DFT results

Q: What does HSE06 (partly with r2SCAN force constants) + T-matrix and Boltzmann transport give for iron at an interstitial site (Fe(i)) in IGZO (ZnInGaO4) (space group R3m) (ordered model, q = +3, spin moment 5 μ_B, without phonon-carrier scattering, n_def = 1×10²⁰ cm⁻³) (remark: the same calculation in r2SCAN missed its lab check on dopants that give free carriers; the defect's scattering is probably a little low; leaves out scattering by the defect's spin or reorientation; the real, disordered material conducts heat much less well)?
A: The average rate of phonon scattering by defects at 1.5 THz is 16 ns⁻¹.